Calculated properties

Compound	Symmetry	Method	Calculated widest gap near the Fermi level [eV]	Calculated gap between filled and empty levels [eV]	measured
BaSrTi2O6	Pm	HSE06	3.355	3.355	Ba0.5Sr0.5TiO3 (alloy, Pm-3m): optical gap = 3.05 eV (film, spin-coated at 5500 rpm on Si, annealed at 850 C, Tauc plot from reflectance)